crystal & space group & method & volume [Å³ per atom] \\
\hline
monoclinic NaZnBeF5 & C2/c, no. 15 & r2SCAN & 11.4 \\